Calculated properties

PBEsol+DMFT gives trigonal Ni7Cu2 (P-31m, #162) (P = 8 GPa) a calculated E_g of 0.0 eV.

HSE06 predicts that VNi4Si5 (P3m1) has a calculated E_g of 0.0 eV.

HSE06+D3 predicts that hexagonal He (P63/mmc, #194) has a calculated E_g of 19.9 eV.

r²SCAN predicts that SbGaH6 (Fm-3m) has a calculated E_g of 0.0 eV.

TPSS predicts that monoclinic In5GaAl2Sb8 (Cm, #8) (+3% isotropic strain within the (001) plane) has a calculated E_g of 0.0 eV.

DD-RSH-CAM predicts that rhombohedral Li6UO6 (R-3m, #166) (+2% [1-100] uniaxial strain) has a calculated E_g of 6.6 eV.

SOGGA predicts that tetragonal Ca2MgGeN (P4/mmm, #123) has a calculated E_g of 0.0 eV.

WC predicts that CaLaAg (I4mm) (on the lattice of CaLaZn) has a calculated E_g of 0.0 eV.